Calculated properties

Nb3Si2 in P4/mbm, Fe substitutional on Nb (Fe_Nb) (4-fold site), doped with 8.33% iron / r2SCAN / DOS near E_F (about ±0.4 eV) 0.481 states/eV per atom / spin polarisation near the Fermi level -14.72 % / total spin moment m_s of the cell 3.095 μB / largest single-site spin moment (m_max) 2.976 μB
Heusler MnCo2Ge, Ir substitutional on Mn (Ir_Mn), doped with 25% iridium / MVS / DOS near E_F (about ±0.4 eV) 0.499 states/eV per atom / spin polarisation near the Fermi level -16.57 % / total spin moment m_s of the cell 20.65 μB / largest single-site spin moment (m_max) 3.381 μB
D024 TiPt3 in P63/mmc, Au substituting for Pt (site 1 of 2), 8.33% Au / r2SCAN+SOC / DOS near E_F (about ±0.4 eV) 0.554 states/eV per atom
IrGe4 in P3121 / LDA / DOS near E_F (about ±0.4 eV) 0.248 states/eV per atom
Nb2W3MoC6 in Pmm2, P substitutional on C (P_C) (site 4 of 6), doped with 16.7% phosphorus / LDA / DOS near E_F (about ±0.4 eV) 0.354 states/eV per atom
Mg2WRh3 in P4/mmm, neutral vacant Mg site (Va_Mg), 24 atoms/cell / PBEsol / DOS near E_F (about ±0.4 eV) 0.725 states/eV per atom
γ-Ti3O5, Se substitutional on O (Se_O) (site 1 of 3), 1 out of 20 / r2SCAN (remark: doubtful: the average over energy may be far from the value at the Fermi level itself, and can even change the other way) / DOS near E_F (about ±0.4 eV) 0.652 states/eV per atom
W2Si in I4/mcm, neutral vacant W site (Va_W), 24 atoms/cell / HSE06 / DOS near E_F (about ±0.4 eV) 0.396 states/eV per atom
MgTiTa in P4/nmm, Al substitutional on Mg (Al_Mg), doped with 5.56% aluminum / vdW-DF3-opt1 / DOS near E_F (about ±0.4 eV) 0.997 states/eV per atom
Cu3P in P6_3cm, Si substitutional on P (Si_P), 1 out of 6 / PBEsol / DOS near E_F (about ±0.4 eV) 0.176 states/eV per atom
Ba6PtAs2 in P-1 / r2SCAN / DOS near E_F (about ±0.4 eV) 0.641 states/eV per atom
Sc7BiTe2Se2 in P1, well-separated dopants / LDA / DOS near E_F (about ±0.4 eV) 0.927 states/eV per atom
TaWSSe3 in P-3m1, I substitutional on Se (I_Se) (site 2 of 3), 1 out of 18 / optB88-vdW / DOS near E_F (about ±0.4 eV) 0.332 states/eV per atom
YPt2Pd in P4/mmm, Al substitutional on Pt (Al_Pt), 1 out of 16 / r2SCAN / DOS near E_F (about ±0.4 eV) 0.426 states/eV per atom
Ir2Zn2B in P4/mbm, neutral vacant Ir site (Va_Ir), 40 atoms/cell / r2SCAN+SOC / DOS near E_F (about ±0.4 eV) 0.308 states/eV per atom
TaNbW14 in Cmmm, neutral vacant W site (Va_W) (site 3 of 6), 32 atoms/cell / HSE06 / DOS near E_F (about ±0.4 eV) 0.379 states/eV per atom
CoPtNi2 in I-4m2, neutral Ni-on-Pt antisite, 32-atom cell / r2SCAN / DOS near E_F (about ±0.4 eV) 0.976 states/eV per atom / spin polarisation near the Fermi level -70.91 % / total spin moment m_s of the cell 31.27 μB / largest single-site spin moment (m_max) 2.060 μB
La4SiAs2Se in P2/m, Bi substitutional on Si (Bi_Si), 1 out of 4 / r2SCAN+SOC (remark: doubtful: the average over energy may be far from the value at the Fermi level itself, and can even change the other way) / DOS near E_F (about ±0.4 eV) 0.215 states/eV per atom
B2 TiRu, Cu substitutional on Ti (Cu_Ti), doped with 6.25% copper / r2SCAN / DOS near E_F (about ±0.4 eV) 0.347 states/eV per atom
Ba2InTe4 in P21/m, neutral Te-on-In antisite, 28-atom cell / BEEF-vdW (remark: doubtful: the cells may differ in a second way, such as a distortion that only some of them made, so their differences needn't come from the stated change) / DOS near E_F (about ±0.4 eV) 0.124 states/eV per atom
Ta2W2MoRu5 in P2/m, neutral vacant Ru site (Va_Ru) (next to 2 Mo, 5 Ru, 2 Ta and 4 W), 30 atoms/cell / r2SCAN / DOS near E_F (about ±0.4 eV) 0.570 states/eV per atom
Sc5Si3 in P63/mcm, Bi substituting for Si, 1 in 12 / optB88-vdW / DOS near E_F (about ±0.4 eV) 0.723 states/eV per atom
6R-TaSe2 in R3m, Sb substitutional on Se (Sb_Se) (site 2 of 4), 1 out of 16 / LDA / DOS near E_F (about ±0.4 eV) 0.588 states/eV per atom
Ba2AuCu3As4 in P-4m2, neutral vacant As site (Va_As) (site 2 of 3), 40 atoms/cell / PBEsol / DOS near E_F (about ±0.4 eV) 0.358 states/eV per atom